{"compound": "Cl6Cs2PbPd", "space_group": "Fm-3m, No. 225", "method": "r²SCAN+rVV10", "electron density-of-states effective mass [m0]": 7.1, "effective density of states at the conduction band edge at 300 K [cm^-3]": 4.7e+20, "energy difference from the first conduction band to the next with the same spin [eV]": 0.00, "effective mass (holes) [m0]": 0.30, "hole DOS effective mass [m0]": 0.67, "valence band effective density of states Nv at 300 K [cm^-3]": 1.4e+19}